Simulation summary

Compound  Space group  Case  Theory  Remark  Result
ordered Hf$_{0.5}$Zr$_{0.5}$O$_{2}$  Pc  H$_{\mathrm{i}}$–Al$_{\mathrm{Hf}}$ pair, polar orthorhombic phase, Hf and Zr in alternate (001) planes, charge +1, spin 1/2, about C1 symmetry, nucleus: O with 1 Hf at 2.13 Å, 1 Al at 2.14 Å and 1 Zr at 2.28 Å, with the most spin  r2SCAN on HSE06 geometries  a lower, rearranged state exists; in a test radical the isotropic part was over 25% off the all-electron value  ¹⁷O Fermi contact term -90.0 MHz; electron–nuclear dipolar coupling constant T for ¹⁷O (A∥ = A$_{iso}$ + 2T) -111 MHz
α-alumina  -  Ni$_{\mathrm{i}}$, charge +3, spin 1/2, about Ci symmetry, nucleus: O with 4 Al at 1.84 to 1.99 Å, 4.63 Å from the atom with the most spin, mean of 2 alike  PBEsol on HSE06 geometries  -  ¹⁷O Fermi contact term -1.91 MHz; electron–nuclear dipolar coupling constant T for ¹⁷O (A∥ = A$_{iso}$ + 2T) -1.14 MHz; ¹⁷O C$_{Q}$ 2.22 MHz; atomic spin population (Voronoi partitioning) 0.006 electrons
monoclinic hafnium oxide  -  W$_{\mathrm{Hf}}$–C$_{\mathrm{O}}$ pair, charge +1, spin 1/2, on the O site with 4 Hf at a mean 2.20 Å, about C1 symmetry, nucleus: O with 3 Hf at 2.15 to 2.27 Å, 1 W at 2.20 Å, 1 C at 2.44 Å and 1 O at 2.44 Å, 2.44 Å from the atom with the most spin  DD-PBE0 on HSE06 geometries  this charge is never the stable one  ¹⁷O Fermi contact term -43.0 MHz; electron–nuclear dipolar coupling constant T for ¹⁷O (A∥ = A$_{iso}$ + 2T) -15.7 MHz; ¹⁷O C$_{Q}$ -2.84 MHz; atomic spin population (Voronoi partitioning) 0.096 electrons
m-zirconia  -  Mo$_{\mathrm{Zr}}$, charge -1, spin 3/2, about C1 symmetry, nucleus: O with 2 Zr at 2.04 to 2.08 Å and 1 Mo at 2.06 Å, 2.06 Å from the atom with the most spin  DD-PBE0 on HSE06 geometries  -  ¹⁷O Fermi contact term 0.25 MHz; electron–nuclear dipolar coupling constant T for ¹⁷O (A∥ = A$_{iso}$ + 2T) 1.78 MHz; atomic spin population (Voronoi partitioning) 0.070 electrons